Calculated properties

AlFe8 (100) (I4/mmm, no. 139), terminated by Fe2Al over 3 Fe by DFT (r2SCAN) => work function 3.77 eV
GeSc4Te3 (010) (Cmmm, no. 65), terminated by Sc over 2 Te by DFT (r2SCAN) => work function 3.26 eV
Hf3N4Sc2 (0001) (P-3m1, no. 164), terminated by Hf over N by DFT (r2SCAN) => work function 4.73 eV
F11Rh2Sr (112) (I4/mcm, no. 140), terminated by F over 2 F, 2 F and Rh by DFT (r2SCAN) => work function 7.97 eV
Ru7IrO16 (Immm), (011) surface, ending in half a plane of Ru over O and IrO2 by DFT (r2SCAN) => work function 5.19 eV
IrPdB (Fdd2), (111) surface, ending in Pd over Pd and Pd by DFT (r2SCAN) => work function 4.73 eV
CrCoPt2 (P4/mmm), (100) surface, ending in CoPt over CrPt by DFT (r2SCAN) => work function 4.80 eV
AgBa4Zn3 (001) (Pmm2, no. 25), terminated by Ba over Zn, Zn, Ba, Ba and Zn by DFT (r2SCAN) => work function 1.97 eV
Ag2AsCuSe4 (101) (I-4, no. 82), terminated by Se over Cu by r²SCAN+rVV10 => work function 5.68 eV
Sc3Si (100) (P42/n, no. 86), terminated by Sc over Si by DFT (r2SCAN) => work function 3.35 eV
CTi3Zn (110) (Pm-3m, no. 221), terminated by TiZnC over 2 Ti by DFT (r2SCAN) => work function 3.70 eV
Mg6CrVO8 (P4/mmm), (101) surface, ending in Mg2O2 over MgVO2 by DFT (r2SCAN) => work function 2.47 eV
B2 YbZn (100) (Pm-3m, no. 221), terminated by Zn over Yb by DFT (r2SCAN) => work function 4.00 eV
P2Ru2Sr (101) (I4/mmm, no. 139), terminated by P over Ru by DFT (r2SCAN) => work function 4.43 eV
Bi2OSc4 (101) (I4/mmm, no. 139), terminated by Bi over Sc by DFT (r2SCAN) => work function 3.95 eV
BaPdSb (10-11) (P-6m2, no. 187), terminated by Pd over Ba by r²SCAN+rVV10 => work function 3.47 eV
InTe (Pm-3m), (210) surface, ending in half a plane of In over Te by r²SCAN+rVV10 => work function 4.96 eV
rammelsbergite (nickel diarsenide) (Pnnm, no. 58), (100) slab, terminated by As over Ni by DFT (r2SCAN) => work function 4.83 eV
In5Y3 (001) (Cmcm, no. 63), terminated by YIn3 over In by DFT (r2SCAN) => work function 3.84 eV
Ca10FSi6 (101) (I-42m, no. 121), terminated by Ca over SiF by DFT (r2SCAN) => work function 2.80 eV
CaFe4O12Sr3 (011) (Amm2, no. 38), terminated by a half-occupied layer of O over SrCaFe2O2, 4 O and Sr2Fe2O by DFT (r2SCAN) => work function 5.83 eV
Rh3IrGe4 (Pm), (001) surface, ending in Ge over Rh, Rh, Ge, Ge and Rh by DFT (r2SCAN) => work function 4.48 eV
Hf2NbSi2 (100) (P4/mbm, no. 127), terminated by Nb over Si by DFT (r2SCAN) => work function 3.66 eV
CaGaPt (100) (Pnma, no. 62), terminated by Ca over Ga by DFT (r2SCAN) => work function 2.48 eV